We ran r²SCAN on an O atom (bonded to 1 Ga and 3 Zn at 1.87 to 2.13 Å) in amorphous oxide of Ga and Zn in the atomic ratio 1:1 (quenched, defect-free, sample ID 5) (remark: such values missed their lab check; a learned potential made the glass) and found that its ¹⁷O QCC (C_Q) is -3.79 MHz and its η (EFG) is 0.89.
We ran HSE06-D3(BJ) on r2SCAN+rVV10 geometries on a SnSSe (S-Sn-Se from the bottom) on HfSe$_{2}$ bilayer in AbC BcA stacking (stacking listed bottom to top, anions in uppercase, layers strained to a common in-plane lattice constant) (remark: not checked against measurements) and found that its electrostatic potential of the top vacuum region relative to the bottom one is 241.2 mV.
We ran r2SCAN on r2SCAN+rVV10 geometries on an N atom (in C6H18N3Ti; bonded to 2 C and Ti; one of 2 alike) of the adsorbed product of the step Ti(NMe2)4 → Ti(NMe2)3* + NMe2* on adsorbate-free Co(0001) (surface concentration Γ = 1.19 nm⁻²) (remark: the product may have lower forms) and found that its Bader charge on N in the ground state is -1.24 e and its difference between the highest and lowest initial-state N 1s shifts of like atoms is 0.07 eV.
When gas-phase protolytic ligand exchange between IrCl(CO)$_{3}$ and (CH$_{3}$)$_{3}$CNH$_{2}$ forming Ir((CH$_{3}$)$_{3}$CNH)(CO)$_{3}$ and HCl is calculated with collision-limit rate theory on ωB97M-V//ωB97X-D3(BJ) (remark: this method missed its lab check on rates; no saddle was found, and the real rate may be far lower), the log10 of the upper-bound bimolecular rate constant in cm³/(molecule·s) at 100 °C (high-pressure limit) is -25.1, the log10 of the upper-bound bimolecular rate constant in cm³/(molecule·s) at 200 °C (high-pressure limit) is -22.1, the log10 of the upper-bound bimolecular rate constant in cm³/(molecule·s) at 300 °C (high-pressure limit) is -20.2 and the log10 of the upper-bound bimolecular rate constant in cm³/(molecule·s) at 400 °C (high-pressure limit) is -18.8.
We ran HSE on an As substitutional on Se (As$_{\mathrm{Se}}$) in tetragonal ordered Mg$_{0.5}$Zn$_{0.5}$Se in #115 (chemically ordered alloy, elemental reservoirs (Δμ$_{i}$ = 0 for all species)) (remark: not checked against measurements) and found that its defect formation energy E^f for a mid-gap Fermi level is 2.46 eV, its stable charge state q at midgap E$_{F}$ is -1 e, its formation energy at the VBM for charge state +4 is 1.68 eV, its formation energy at the VBM for charge state +3 is 1.75 eV, its formation energy at the VBM for charge state +1 is 2.27 eV and its formation energy at the VBM for charge state 0 is 2.71 eV.
When AlH(CH$_{3}$)Cl/NiAl(100) (Al-terminated) is calculated with RPBE//rev-vdW-DF2 (remark: the same calculation in rev-vdW-DF2 missed its lab check on binding energies), the harmonic Gibbs free energy of adsorption at 10 Pa and 200 °C is -0.51 eV, the harmonic Gibbs free energy of adsorption at 10 Pa and 300 °C is -0.24 eV and the harmonic Gibbs free energy of adsorption at 10 Pa and 400 °C is 0.02 eV.
We ran DD-PBE0 on HSE06 geometries on a Ge–Al defect pair (Ge$_{\mathrm{Y}}$–Al$_{\mathrm{Y}}$) in cubic O$_{3}$Y$_{2}$ (charge 0, spin 1/2, on the Y site with 6 O at a mean 2.28 Å and the Y site with 6 O at a mean 2.28 Å, about C1 symmetry, nucleus: O with 3 Y at 2.16 to 2.23 Å, 2.63 Å from the atom with the most spin) (remark: this charge is never the stable one) and found that its ¹⁷O A$_{iso}$ is -41.1 MHz, its anisotropic ¹⁷O hyperfine coupling constant b (A∥ = a + 2b) is -9.68 MHz, its nuclear quadrupole coupling constant of ¹⁷O is -1.91 MHz and its net unpaired spin inside the atomic Voronoi polyhedron is 0.074 electrons.
We ran RPBE on rescaled rev-vdW-DF2 geometries on nitrogen in-diffusion at the stepped Rh(211) surface (adsorbed nitrogen at 5.6 atoms per nm² (4 per cell), only the most loosely bound atom leaving the adlayer, from its most favorable surface site to its most favorable site at most 2.15 Å below the surface) (remark: not checked against measurements; metastable, as a structure with two adatoms bonded lies lower) and found that its overall energy barrier without zero-point correction is 0.93 eV.
We ran optB88-vdW on rev-vdW-DF2 geometries on an ordered monolayer of the thiol C6H6S (R-SH → RS* + H*, R = phenyl, H* on a surface anion) on unpassivated (0001) face of hexagonal La$_{2}$O$_{3}$ (2.99 × 10¹⁴ molecules/cm², 2 per cell) (remark: not checked against measurements; includes a rearrangement of the surface) and found that its per-molecule reaction energy ΔE$_{r}$ (from the uncoated surface and gaseous reactant, ΔE$_{r}$ < 0 favorable) is -1.68 eV.
We ran r²SCAN on a Si–N defect pair (Si$_{\mathrm{Al}}$–N$_{\mathrm{O}}$) in α-Al$_{2}$O$_{3}$ in #167 (net charge -2 e) (remark: such values missed their lab check) and found that its initial-state O 1s core-level binding-energy shift relative to the perfect crystal, averaged over 2 atoms 2.0 Å from the defect center is 0.00 eV, its O 1s binding energy shift from the defect-free crystal in the initial-state approximation, for one atom 2.6 Å from the defect centre (lower value of 2 site types at this distance) is -2.01 eV, its initial-state O 1s core-level binding energy shift relative to the pristine crystal for an atom 2.6 Å from the defect center (higher value of 2 inequivalent site types at that distance) is -1.92 eV, its mean O 1s BE shift vs. defect-free bulk in the initial-state approximation (2 atoms 2.9 Å from the defect centre, lower-valued of 2 groups at this distance) is -1.12 eV, its initial-state O 1s core-level binding energy shift relative to the pristine crystal for an atom 2.9 Å from the defect center (higher value of 2 inequivalent site types at that distance) is -0.92 eV and its O 1s initial-state CLS (binding-energy scale, perfect-crystal reference) of one atom at a distance of 3.0 Å from the defect centre is -1.82 eV.
We ran PBEsol on rescaled r2SCAN geometries on the bound S–vacancy pair, with the vacancy on the Ti site, in orthorhombic SiTi in #62 (S with 1 Si and 4 Ti neighbours, host Si off its lattice sites, vacancy formation included, μ_S from S$_{2}$ gas, μ_Ti from elemental Ti) (remark: not checked against measurements) and found that its solution energy without ZPE correction is 2.22 eV and its dissolution energy with r2SCAN zero-point correction is 2.25 eV.
When a Ti interstitial defect (Ti$_{\mathrm{i}}$) in hexagonal Pd$_{2}$Si in #189 is calculated with PBEsol on r2SCAN geometries (remark: not checked against measurements), the Ti defect formation energy (reference: elemental bulk Ti) is 0.22 eV.
We ran r2SCAN+rVV10 on the band of the O-H stretch of hydrogen-bonded OH bonded to two Zn (one mode per cell) at the reacting site after the step O-H* + O-ZnEt* → (O)2Zn* + C2H6 (earlier: ZnEt2 binds at O-H and loses Et as C2H6) on amorphous InGaZnO4 with 6.9 OH per nm² (1.2 nm² cell) (remark: such values missed their lab check in r2SCAN+rVV10; one small patch, and a learned potential made the glass; the product may have lower forms) and found that its ν̃_harm is 3663 cm-1 and its harmonic wavenumber ν̃ of the deuterated analogue (D instead of H) is 2667 cm-1.
When cobalt cluster (n = 2) on a bare monoclinic-phase ZrO$_{2}$($\bar{1}$11) substrate (lowest-energy geometry found, no chemical reaction with the support) is calculated with GGA-PBEsol (remark: the same calculation in r2SCAN+rVV10 missed its lab check), the formation energy per atom with respect to bulk metal is 2.66 eV and the binding energy per atom relative to free atoms (positive = bound) is 3.16 eV.
We ran LAK on r2SCAN geometries on an O atom (bonded to 4 In; 3.93 Å from the defect) at interstitial H (charge -1; as H on metal; nearest metals In at 1.9 Å, In at 2.0 Å, In at 2.8 Å, In at 3.0 Å and In at 3.3 Å) in amorphous-phase In$_{2}$O$_{3}$ (remark: such values missed their lab check; a learned potential made the glass; usually not the lowest form at this charge) and found that its ¹⁷O QCC (C_Q) is -1.88 MHz.
We ran r2SCAN+rVV10 on a slab model of the tetragonal HfO$_{2}$ (001) surface (P42/nmc, free-standing, 6 cation layers) (clean surfaces, biaxial strain ε = +3%, indices of the 3.6 × 3.6 × 5.2 Å bulk cell) (remark: not checked against measurements) and found that its excess energy of the equally strained parent bulk over the zero-strain bulk monoclinic polymorph (P21/c) is 239.7 meV per cation.
When the aqueous cleavage of the Si-H bond of SiH2(CH3)-H (a cluster model of hydrogen-rich SiC or SiCO) by F⁻ (3 additional explicit water molecules, 1 M etchant, associative mechanism) is calculated with r2SCAN-D4/SMD//B3LYP-D4 (remark: this method missed its lab check; the change with temperature is unreliable), the log10(k$_{Eyring}$/s⁻¹) per bond at 80 °C with 1 mol/L etchant is -1.9.
We ran PBEsol ΔSCF on r2SCAN geometries on an O atom (bonded to 1 Mg at 2.05 Å and 3 Hf at 2.11 to 2.19 Å; bonded to the added Mg; 4.3 Å into the monoclinic HfO2(010) from the electrode's outer plane) at Mg on Hf's site (3.2 Å into the monoclinic HfO2(010) from the electrode's outer plane) in a stack of monoclinic HfO2(010) between TiN(001) electrodes (remark: atoms' shifts narrowly missed their lab check; one small model of the interface; the stack has a lower, rebuilt form; the oxide's binding energies are probably too high) and found that its O 1s BE (vs. E$_{F}$, calibrated to one measured line) is 531.34 eV.
When the reaction Si-H* + SiH2Me2 → Si-SiHMe2* + H2 (ligand exchange on a hydrogen-ended surface) on H:Si(100)-2×1 with both atoms of every dimer singly terminated (1.18 nm² surface cell) is calculated with HSE06-D3(BJ)//r2SCAN+rVV10 (remark: its k-points omit Γ, so the gap may be too wide), the calculated thin-slab band gap with surface states for the starting surface is 2.12 eV, the E$_{HOMO}$ − E$_{vac}$ of the slab before the reaction step is -5.50 eV, the energy of the slab's lowest unoccupied state relative to the vacuum level before reaction is -3.38 eV, the calculated electronic gap of the thin slab model with its surface states in the TS structure is 1.57 eV, the calculated thin-slab E$_{g}$ including surface states after reaction and desorption of any gaseous byproduct is 2.12 eV and the energy of the slab's highest occupied state with respect to vacuum after reaction and desorption of any gaseous byproduct is -5.21 eV.
We ran RPBE-D3//r2SCAN+rVV10 on GeH4 adsorbed on α-cristobalite SiO2(101) with 4.9 F per nm² (coverage 0.61 per nm², intact) (remark: not checked against measurements) and found that its ΔE$_{ads}$ (negative means binding) is -0.20 eV.
When an In atom (bonded to 4 O at 2.02 to 2.34 Å and 1 N at 2.17 Å; bonded to the added N; 2.2 Å into the amorphous In2O3 from the interface) at an O vacancy with 2 N in place of 2 O beside it (charge +3; spin moment 1 μB; 1.0 Å into the amorphous In2O3 from the interface) in a stack of amorphous In$_{2}$O$_{3}$ with an amorphous HfO$_{2}$ overlayer is calculated with HSE06 ΔSCF (remark: atoms' shifts narrowly missed their lab check; one small model of the interface; the mean of any spin-split line; includes a wider rearrangement of the stack; an unsure alignment; atoms move off their sites; the defect has rebonded away from its first site), the defect-induced shift in the In 3d binding energy of the same atom is 0.43 eV.
We ran ωB97X-D3(BJ) on the precursor complex in the gas-phase ligand metathesis of RhF$_{6}$ with Zn(C$_{2}$H$_{5}$)$_{2}$ giving Rh(C$_{2}$H$_{5}$)F$_{5}$ and Zn(C$_{2}$H$_{5}$)F (spin multiplicity 4) and found that its Zn–F separation for the bond created by the reaction is 1.93 Å and its Zn-F Mayer bond order (bond formed by the reaction) is 0.45.
When the reaction Si$_{3}$H$_{8}$* → SiH$_{3}$SiH$_{2}$SiH$_{2}$* + H* on Si-terminated CoSi$_{2}$(111) precovered with 3.4 acac per nm² (1.49 nm² cell, acac: acetylacetonate) is calculated with harmonic transition-state theory on r2SCAN+rVV10//rev-vdW-DF2 (remark: the same calculation in rev-vdW-DF2 missed its lab check on clean surfaces' barriers; the layer has a lower arrangement that the search missed), the log₁₀ of the forward rate constant k$_{f}$ (s⁻¹) at 200 °C is -0.8, the log₁₀ of the forward rate constant k$_{f}$ (s⁻¹) at 300 °C is 1.3, the log₁₀ of the forward rate constant k$_{f}$ (s⁻¹) at 400 °C is 2.8 and the log10(reaction probability per collision from the gas) at 300 °C, site blocking by the layer ignored is -12.4.
When the band of the scissor of CH2 bonded to C and three Ru (2 modes per cell) at the reacting site after the step ZnEt* → Zn* + Et* (earlier: ZnEt2 dissociates at its bond to Et) on bare Ru(0001) (1.0 nm² cell) is calculated with rev-vdW-DF2 (remark: not checked against measurements; the product may have lower forms), the out-of-plane IR intensity per cell is 0.0 km/mol.